1. monoclinic gallium oxide, Br_{i}, at the energy minimum of the migration path: r2SCAN (remark: not checked against measurements) lowest principal elastic dipole moment at charge +1 and E_F = E_v (positive sign: defect expands the lattice) 19.3 eV, middle principal elastic dipole moment at charge +1, Fermi level at VBM (sign convention: positive expands the crystal) 21.5 eV, P_1 in the +1 charge state for E_F = E_v (elastic dipole principal values ordered P_1 ≥ P_2 ≥ P_3, positive for dilatation of the crystal) 41.5 eV
2. wurtzite aluminum nitride (P6_3mc, #186), Ir_{Al}, ground-state configuration in each charge state: HSE06 (remark: not checked against measurements) minimum principal component of the elastic dipole tensor for q = 0 (positive = expansive) 0.0 eV, median of the three elastic dipole tensor eigenvalues for the defect with charge 0 (positive when the crystal tends to expand) 11.2 eV, elastic dipole tensor, max. principal value (q = 0, > 0 for expansion) 11.2 eV
3. monoclinic HfO2 (P21/c), vacancy of Hf, in its lowest form at each charge: r2SCAN (remark: a doubtful state; not checked against measurements) lowest principal elastic dipole moment at charge -4 and E_F = E_v (positive sign: defect expands the lattice) 4.9 eV, middle principal elastic dipole moment at charge -4, Fermi level at VBM (sign convention: positive expands the crystal) 8.1 eV, P_1 in the -4 charge state for E_F = E_v (elastic dipole principal values ordered P_1 ≥ P_2 ≥ P_3, positive for dilatation of the crystal) 23.0 eV
4. cubic scandium oxide, (V_{Sc} + H_{i}) complex, ground-state configuration in each charge state: r2SCAN (remark: not checked against measurements) minimum principal component of the elastic dipole tensor for q = 0 (positive = expansive) -2.8 eV, median of the three elastic dipole tensor eigenvalues for the defect with charge 0 (positive when the crystal tends to expand) 7.4 eV, elastic dipole tensor, max. principal value (q = 0, > 0 for expansion) 10.3 eV
5. theta-CuAl2 (I4/mcm), Au on Al's site: RPBE (remark: not checked against measurements) lowest eigenvalue of the elastic dipole tensor (positive for lattice expansion) -1.2 eV, intermediate principal elastic dipole component (sign convention: positive = expansive) 1.0 eV, maximum eigenvalue of the elastic dipole tensor P_ij (positive = expansive) 3.2 eV
6. 4H-SiC (P63mc), Zn on Si's site, in its lowest form at each charge: r2SCAN (remark: not checked against measurements) lowest principal elastic dipole moment at charge -2 and E_F = E_v (positive sign: defect expands the lattice) 5.0 eV, middle principal elastic dipole moment at charge -2, Fermi level at VBM (sign convention: positive expands the crystal) 5.0 eV, P_1 in the -2 charge state for E_F = E_v (elastic dipole principal values ordered P_1 ≥ P_2 ≥ P_3, positive for dilatation of the crystal) 13.3 eV
7. beta-silicon nitride (P6_3/m, #176), Re_{Si}, ground-state configuration in each charge state: DD-r2SCAN (remark: the supercell may bias an open shell's anisotropy; not checked against measurements) lowest principal elastic dipole moment at charge +1 and E_F = E_v (positive sign: defect expands the lattice) 5.3 eV, middle principal elastic dipole moment at charge +1, Fermi level at VBM (sign convention: positive expands the crystal) 15.4 eV, P_1 in the +1 charge state for E_F = E_v (elastic dipole principal values ordered P_1 ≥ P_2 ≥ P_3, positive for dilatation of the crystal) 15.7 eV
8. wurtzite gallium nitride, Co_{i}, ground-state configuration in each charge state: r2SCAN (remark: not checked against measurements) lowest principal elastic dipole moment at charge +1 and E_F = E_v (positive sign: defect expands the lattice) 7.7 eV, middle principal elastic dipole moment at charge +1, Fermi level at VBM (sign convention: positive expands the crystal) 14.8 eV, P_1 in the +1 charge state for E_F = E_v (elastic dipole principal values ordered P_1 ≥ P_2 ≥ P_3, positive for dilatation of the crystal) 14.8 eV
9. bixbyite indium oxide, Bi_{In}, ground-state configuration in each charge state: r2SCAN (remark: the supercell may bias an open shell's anisotropy; not checked against measurements) lowest principal elastic dipole moment at charge +1 and E_F = E_v (positive sign: defect expands the lattice) 6.7 eV, middle principal elastic dipole moment at charge +1, Fermi level at VBM (sign convention: positive expands the crystal) 7.3 eV, P_1 in the +1 charge state for E_F = E_v (elastic dipole principal values ordered P_1 ≥ P_2 ≥ P_3, positive for dilatation of the crystal) 7.6 eV
10. monoclinic HfZrO4 (HZO) (Pc, #7), Y_{Zr}, alloy with ordered site occupancies, energetically preferred defect structure taken separately for each charge: HSE06 (remark: not checked against measurements) lowest principal elastic dipole moment at charge -1 and E_F = E_v (positive sign: defect expands the lattice) 5.5 eV, middle principal elastic dipole moment at charge -1, Fermi level at VBM (sign convention: positive expands the crystal) 9.3 eV, P_1 in the -1 charge state for E_F = E_v (elastic dipole principal values ordered P_1 ≥ P_2 ≥ P_3, positive for dilatation of the crystal) 12.4 eV
11. α-quartz germanium dioxide, (V_{Ge} + H_{i}) complex, ground-state configuration in each charge state: HSE06 (remark: the supercell may bias an open shell's anisotropy; not checked against measurements) minimum principal component of the elastic dipole tensor for q = 0 (positive = expansive) -11.2 eV, median of the three elastic dipole tensor eigenvalues for the defect with charge 0 (positive when the crystal tends to expand) -1.4 eV, elastic dipole tensor, max. principal value (q = 0, > 0 for expansion) 7.3 eV
12. hafnon (hafnium silicate), (P_{Si} + V_{O}) complex, ground-state configuration in each charge state: r2SCAN (remark: not checked against measurements) lowest principal elastic dipole moment at charge +1 and E_F = E_v (positive sign: defect expands the lattice) -10.0 eV, middle principal elastic dipole moment at charge +1, Fermi level at VBM (sign convention: positive expands the crystal) -5.6 eV, P_1 in the +1 charge state for E_F = E_v (elastic dipole principal values ordered P_1 ≥ P_2 ≥ P_3, positive for dilatation of the crystal) -3.2 eV
13. diamond cubic silicon (Fd-3m, #227), Nb_{i}, ground-state configuration in each charge state: r2SCAN (remark: the spin is unsure) lowest principal elastic dipole moment at charge +1 and E_F = E_v (positive sign: defect expands the lattice) 5.8 eV, middle principal elastic dipole moment at charge +1, Fermi level at VBM (sign convention: positive expands the crystal) 5.8 eV, P_1 in the +1 charge state for E_F = E_v (elastic dipole principal values ordered P_1 ≥ P_2 ≥ P_3, positive for dilatation of the crystal) 6.1 eV
14. zinc-blende gallium arsenide, Cl_{i}, at the energy minimum of the migration path: PBEsol (remark: a rival form or path lies close; the same calculation in r2SCAN missed its lab check) lowest principal elastic dipole moment at charge +1 and E_F = E_v (positive sign: defect expands the lattice) 6.4 eV, middle principal elastic dipole moment at charge +1, Fermi level at VBM (sign convention: positive expands the crystal) 6.4 eV, P_1 in the +1 charge state for E_F = E_v (elastic dipole principal values ordered P_1 ≥ P_2 ≥ P_3, positive for dilatation of the crystal) 20.5 eV
15. corundum (alumina), (Cl_{O} + V_{O}) complex, at the energy minimum of the migration path: r2SCAN (remark: a rival form or path lies close; a doubtful electronic state; not checked against measurements) lowest principal elastic dipole moment at charge +1 and E_F = E_v (positive sign: defect expands the lattice) 8.5 eV, middle principal elastic dipole moment at charge +1, Fermi level at VBM (sign convention: positive expands the crystal) 12.1 eV, P_1 in the +1 charge state for E_F = E_v (elastic dipole principal values ordered P_1 ≥ P_2 ≥ P_3, positive for dilatation of the crystal) 26.2 eV
16. wurtzite ZnO (P63mc), interstitial O, in its lowest form at each charge: r2SCAN (remark: not checked against measurements) minimum principal component of the elastic dipole tensor for q = 0 (positive = expansive) 8.9 eV, median of the three elastic dipole tensor eigenvalues for the defect with charge 0 (positive when the crystal tends to expand) 9.2 eV, elastic dipole tensor, max. principal value (q = 0, > 0 for expansion) 12.2 eV